Compound, System, Functional, Remark, LTC at 300 K with the defect modelled solely by its mass difference ΔM [W m-1 K-1]
4H-SiC, "Co_{Si} defect, 4H polytype, hexagonal silicon site, q = -2, 3 unpaired spins, without phonon-carrier scattering, defect density 1e20 cm⁻³, orientation-averaged", PBEsol (partly with r2SCAN force constants) + T-matrix and Boltzmann transport, "the same calculation in r2SCAN missed its lab check on dopants that give free carriers; leaves out scattering by the defect's spin or reorientation; from a small supercell, whose images affect the defect strongly", 264